Within HSE06 hybrid DFT, AgCuSc2O4 (P2/m) is found to have an energy of mixing from ScCuO2 and ScAgO2 in the R-3m structure of 15.42 meV/atom. Within SevenNet-0 (machine-learned potential), Sn2Hg2Ag4SeS7 (P1) is found to have a bulk modulus of 46 GPa. Within OFR2, a V_Ti^{0} center in ordered Zr0.75Ti0.25N (Cmmm) (32-atom cell, μi = μi(pure element)) (remark: doubtful: it includes the strain energy of another functional's geometry) is found to have a formation energy of 2.72 eV. Within r2SCAN meta-GGA, Pd4Te (P-421c) is found to have a volume of 17.2 Å³/atom. Within DFT-LDA, Zr2NiSi2 (C2/m) is found to have a density of states within about 0.2 eV of the Fermi level of 0.596 states/eV per atom. Within MACE-MPA-0 (machine-learned potential), In4Nb3Hf5 (Cm) (remark: doubtful: it relaxed to a cell whose proportions differ from the given one's by over 8%) is found to have a formation energy of -0.07 eV/atom. Within DFT (PBEsol), a V_Sr^{0} center (16-fold site) in GaZnSr (Imm2) (cell size N_atoms = 24) is found to have a density of states within about 0.4 eV of the Fermi level of 0.456 states/eV per atom. NbCuIn2 (P4/mmm) was studied in HSEsol, where its density of states within about 0.4 eV of the Fermi level equals 0.204 states/eV per atom. a (100)-oriented CrW2V5 surface (I4/mmm) (10.6 Å thin film) was studied in r2SCAN meta-GGA, where its mean distance to the nearest neighbour equals 2.523 Å, its distance between the film's outermost nuclei equals 8.477 Å and its shortest distance between two atoms equals 2.396 Å. Within DFT-LDA, a (001)-oriented CoCaF4 surface (I41/a) (5.5 Å thin film) is found to have an electron affinity of 4.96 eV. Within MACE-MPA-0 (machine-learned potential), OsFe2ZrB2 (Cmmm) is found to have a volume of 11.4 Å³/atom. A V_Te^{0} center in CuSc6Te2 (P-62m) (cell size N_atoms = 27) was studied in r2SCAN-L, where its density of states within about 0.4 eV of the Fermi level equals 1.222 states/eV per atom.